First-principles data

| formula | case | theory | remark | result |
|---|---|---|---|---|
| wet-chemical oxidation by aqueous H₂SO₅ of the Si-Si bond of SiH₂-Si on a Si(100)-like edge of a 10-atom Si cage cluster passivated with H | 3 more explicit waters, c(etchant) = 1 mol/L, etchant preassembled, oxidation in one step | r²SCAN-D4/SMD//B3LYP-D4 | this method missed its lab check; the change with temperature is unreliable; another saddle is lower in this method | per-bond log10 TST rate (rate in s⁻¹) for 1 M preassociated etchant at T = 80 °C -3.2; per-bond log10 TST rate (rate in s⁻¹) for 1 M preassociated etchant at T = 130 °C -2.4 |
| Sn-O bond-breaking step in wet etching of a tin-oxo resist by aqueous H₃PO₄ (cluster model Sn(CH₃)₂(OH)-OSn(OH)₂CH₃) | explicit solvation by 3 further H2O, 1 mol dm⁻³ etchant, mechanism in which the metal first coordinates the new ligand | LC-ωPBE-D3(BJ)/SMD//B3LYP-D4 | this method missed its lab check; the change with temperature is unreliable; rough, as its top isn't a saddle; the metal has fewer neighbors than in many solids, so may react far more easily than its film; the metal may hold too few waters; ωB97M-V's barriers on metals are below measured ones; forms with a further bridge, which can be much lower, were left out | log10 of the pseudo-first-order Eyring rate constant per bond in s⁻¹ at 80 °C and 1 mol/L etchant 8.2; log10 of the pseudo-first-order Eyring rate constant per bond in s⁻¹ at 160 °C and 1 mol/L etchant 9.0 |
| wet-etch step in which HF in water breaks the Si-O bond of the SiO₂ cluster model Si(OH)₂F-OSiH₃ | 1 extra explicit H2O, 1 M etchant, associative mechanism | DLPNO-CCSD(T)/CBS//B3LYP-D4 plus ωB97M-V/SMD solvation | this method missed its lab check; the change with temperature is unreliable | log10 of the pseudo-first-order Eyring rate constant per bond in s⁻¹ at 80 °C and 1 mol/L etchant 1.8 |
| cleavage of the Si–O bond in the cluster model Si(NH₂)₂(OH)–OSiH₃ of silicon oxynitride by HF with H₃PO₄ in water | with 3 extra water molecules treated explicitly, 1 mol L⁻¹ preassembled etchant, via an associative pathway | PBE0-D3(BJ)/SMD//B3LYP-D4 | this method missed its lab check; the change with temperature is unreliable; probably overstates the barrier, as another protonated group would leave first | per-bond log10 TST rate (rate in s⁻¹) for 1 M preassociated etchant at T = 80 °C 3.2; per-bond log10 TST rate (rate in s⁻¹) for 1 M preassociated etchant at T = 160 °C 4.9 |
| oxidation of the Si–Ge bond in the SiGe cluster model Si(OH)₃-GeH₃ by ClO⁻ in water | one-step oxidation, [etchant] = 1 M, 3 extra explicit H2O | PBE0-D3(BJ)/SMD//B3LYP-D4 | this method missed its lab check; the change with temperature is unreliable; only the oxidant's O transfer was searched, and its Cl transfer may be much faster; ωB97M-V's barriers for Ge and SiGe are far above those from measured etch rates | log10 of the pseudo-first-order Eyring rate constant per bond in s⁻¹ at 80 °C and 1 mol/L etchant 4.9 |
| aqueous cleavage of the Ge-O bond of GeH2(GeH3)-OH (a cluster model of germanium) by acid hydrolysis with H3O⁺ | plus 3 explicit H2O, etchant conc. 1 M, proceeding associatively | LC-ωPBE-D3(BJ)/SMD//B3LYP-D4 | this method missed its lab check; the change with temperature is unreliable; rough, as its top isn't a saddle | log10 of the pseudo-first-order Eyring rate constant per bond in s⁻¹ at 80 °C and 1 mol/L etchant 7.1; log10 of the pseudo-first-order Eyring rate constant per bond in s⁻¹ at 160 °C and 1 mol/L etchant 6.6 |
| Ga–O bond-breaking reaction between the Ga silicate model cluster [Ga(OH)₃-OSi(OH)₃]⁻ and HF₂⁻ in aqueous medium | explicit solvation by 3 further H2O, 1 mol dm⁻³ etchant, mechanism in which the metal first coordinates the new ligand | r²SCAN-D4/SMD//B3LYP-D4 | this method missed its lab check; the change with temperature is unreliable; continuum solvation is poor at so high a charge; the metal has fewer neighbors than in many solids, so may react far more easily than its film; the metal may hold too few waters; ωB97M-V's barriers on metals are below measured ones; forms with a further bridge, which can be much lower, were left out | log10 of the pseudo-first-order Eyring rate constant per bond in s⁻¹ at 80 °C and 1 mol/L etchant 7.2 |
| OH⁻-mediated Mo–O bond scission in the MoO₃ model cluster MoO₂(OH)-OMoO₂OH in water | hydrolytic pathway, 1 M etchant, 2 added explicit waters | PBE0-D3(BJ)/SMD//B3LYP-D4 | this method missed its lab check; the change with temperature is unreliable; the metal has fewer neighbors than in many solids, so may react far more easily than its film; the metal may hold too few waters; ωB97M-V's barriers on metals are below measured ones; forms with a further bridge, which can be much lower, were left out | log10 of the pseudo-first-order Eyring rate constant per bond in s⁻¹ at 80 °C and 1 mol/L etchant 7.4 |